Calculated properties

Q: What does r²SCAN ΔSCF on r²SCAN+rVV10 geometries give for a surface Co atom (bonded to 9 Co, and to Cl of the adsorbate; 0.1 Å above the adsorbate-free surface's top heavy atom; one of 5 alike) beside the adsorbed product of the step AlCl3 → AlCl2* + Cl* on pristine cobalt (0001) substrate (coverage 1.19 per nm²) (remark: its lab check passed, but had no case like this; the product may have lower forms; about the mean of a spin-split line)?
A: The core-level Co 2p3/2 binding-energy shift (relative to the substrate's own line) is -0.14 eV, the initial-state part of the Co 2p3/2 shift (relative to the substrate's own line) is -0.15 eV and the final-state (screening) part of the Co 2p3/2 shift (relative to the substrate's own line) is 0.01 eV.